Simulation summary

trigonal Na20Sr6P3 (space group P-3), wavelength: 633, thickness: 10 by DFT-r2SCAN → reflectance difference between polarizations at 633 nm 3 points
tetragonal CsBrCl4 (space group I4/mcm) by r²SCAN+rVV10 → calculated Eg 2.4 eV
cubic LiZrPdTl (space group F-43m) by DFT-r2SCAN → optical permittivity ε_opt 21.22
NaRh2NbO6 (space group C2/m) by DFT-r2SCAN → ΔHf -1.7 eV/atom